We ran r2SCAN on CmCu2P2 in P-3m1 and found that its real dielectric function ε_1(633 nm) is 6.5 and its imaginary part of the dielectric constant at a wavelength of 633 nm is 11.

We ran r2SCAN on Ca2PtZn5 in #63 and found that its real dielectric function ε_1(633 nm) is -13 and its imaginary part of the dielectric constant at a wavelength of 633 nm is 15.

When AuSn3Y2 in #69 is calculated with r2SCAN, the real dielectric function ε_1(633 nm) is -4.7 and the imaginary part of the dielectric constant at a wavelength of 633 nm is 27.

We ran r2SCAN on Hf2NiSn in P21/m and found that its real dielectric function ε_1(633 nm) is -0.15 and its imaginary part of the dielectric constant at a wavelength of 633 nm is 13.

When AsGaMg2 in #166 is calculated with r2SCAN, the real dielectric function ε_1(633 nm) is 8.0 and the imaginary part of the dielectric constant at a wavelength of 633 nm is 7.8.

We ran r2SCAN on B2 silver(I) fluoride and found that its real dielectric function ε_1(633 nm) is 4.9 and its imaginary part of the dielectric constant at a wavelength of 633 nm is 1.3.

We ran r2SCAN on AuGa7Sr2 in #115 and found that its real dielectric function ε_1(633 nm) is -1.7 and its imaginary part of the dielectric constant at a wavelength of 633 nm is 27.

When AcLaSn6 in #123 is calculated with r2SCAN, the real dielectric function ε_1(633 nm) is -17 and the imaginary part of the dielectric constant at a wavelength of 633 nm is 20.

We ran r2SCAN on CaLaY2 in #166 and found that its real dielectric function ε_1(633 nm) is -8.5 and its imaginary part of the dielectric constant at a wavelength of 633 nm is 16.

When Al3Ca2Ru in #194 is calculated with r2SCAN, the real dielectric function ε_1(633 nm) is 1.4 and the imaginary part of the dielectric constant at a wavelength of 633 nm is 20.

When AlB2-type BaGa2 in #191 is calculated with r2SCAN, the real dielectric function ε_1(633 nm) is 0.76 and the imaginary part of the dielectric constant at a wavelength of 633 nm is 5.4.

When CuGa2Pd in #123 is calculated with r2SCAN, the real dielectric function ε_1(633 nm) is -15 and the imaginary part of the dielectric constant at a wavelength of 633 nm is 20.

We ran r2SCAN on LaMg4Ni2 in #65 and found that its real dielectric function ε_1(633 nm) is -12 and its imaginary part of the dielectric constant at a wavelength of 633 nm is 19.

We ran r2SCAN on C3Sn2Zr5 in #166 and found that its real dielectric function ε_1(633 nm) is 3.7 and its imaginary part of the dielectric constant at a wavelength of 633 nm is 18.

We ran r2SCAN on MoPt2V in #123 and found that its real dielectric function ε_1(633 nm) is 4.0 and its imaginary part of the dielectric constant at a wavelength of 633 nm is 41.

We ran r2SCAN+rVV10 on IrLa4RhSe2 in #10 and found that its real dielectric function ε_1(633 nm) is 10 and its imaginary part of the dielectric constant at a wavelength of 633 nm is 7.6.

We ran r2SCAN on AgAu4Mg2Zn in #123 and found that its real dielectric function ε_1(633 nm) is -20 and its imaginary part of the dielectric constant at a wavelength of 633 nm is 15.

We ran r2SCAN on Rh5RuTi6 in #71 and found that its real dielectric function ε_1(633 nm) is 5.5 and its imaginary part of the dielectric constant at a wavelength of 633 nm is 15.

When C5Ni3Y4 in #12 is calculated with r2SCAN, the real dielectric function ε_1(633 nm) is 0.15 and the imaginary part of the dielectric constant at a wavelength of 633 nm is 9.9.

When Fe4MoTi5 in #123 is calculated with r2SCAN, the real dielectric function ε_1(633 nm) is 12 and the imaginary part of the dielectric constant at a wavelength of 633 nm is 37.

When SrTiNbIr2 in I-4m2 is calculated with r2SCAN, the real dielectric function ε_1(633 nm) is 5.3 and the imaginary part of the dielectric constant at a wavelength of 633 nm is 16.

When AlCaSi in #109 is calculated with r2SCAN, the real dielectric function ε_1(633 nm) is 3.4 and the imaginary part of the dielectric constant at a wavelength of 633 nm is 13.

When Ti4ZnAlN2 in P-6m2 is calculated with r2SCAN, the real dielectric function ε_1(633 nm) is 3.6 and the imaginary part of the dielectric constant at a wavelength of 633 nm is 17.

When Fe3NiY2 in #166 is calculated with r2SCAN, the real dielectric function ε_1(633 nm) is -5.1 and the imaginary part of the dielectric constant at a wavelength of 633 nm is 19.